{"formula": "pair of neutral K and Zn atoms in vacuum", "case": "lab energies for Zn on stationary K, classical scattering off the repulsive wall of the lowest electronic state found", "xc": "scalar-relativistic r2SCAN", "remark": "not checked against measurements", "nuclear stopping cross section (at 267 eV) [eV Å²]": 431, "nuclear stopping cross section (at 802 eV) [eV Å²]": 741, "nuclear stopping cross section (at 2672 eV) [eV Å²]": 1280, "nuclear stopping cross section (at 8017 eV) [eV Å²]": 1890}
{"formula": "an isolated pair of neutral H and N atoms", "case": "lowest electronic state found, classical scattering by the repulsive part of the potential, H striking N at rest, by laboratory energy", "xc": "scalar-relativistic r2SCAN", "remark": "not checked against measurements", "nuclear stopping cross section (at 107 eV) [eV Å²]": 5.09, "nuclear stopping cross section (at 322 eV) [eV Å²]": 5.73, "nuclear stopping cross section (at 1072 eV) [eV Å²]": 4.47}
{"formula": "pair of neutral Cr and Rb atoms in vacuum", "case": "lab energies for Cr on stationary Rb, classical scattering off the repulsive wall of the lowest electronic state found", "xc": "scalar-relativistic r2SCAN", "remark": "not checked against measurements", "nuclear stopping cross section (at 161 eV) [eV Å²]": 305, "nuclear stopping cross section (at 483 eV) [eV Å²]": 556, "nuclear stopping cross section (at 1608 eV) [eV Å²]": 980, "nuclear stopping cross section (at 4825 eV) [eV Å²]": 1450}
{"formula": "pair of neutral I and Lu atoms in vacuum", "case": "lab energies for I on stationary Lu, classical scattering off the repulsive wall of the lowest electronic state found", "xc": "scalar-relativistic r2SCAN", "remark": "not checked against measurements", "nuclear stopping cross section (at 173 eV) [eV Å²]": 489, "nuclear stopping cross section (at 518 eV) [eV Å²]": 926, "nuclear stopping cross section (at 1725 eV) [eV Å²]": 1740, "nuclear stopping cross section (at 5176 eV) [eV Å²]": 2930}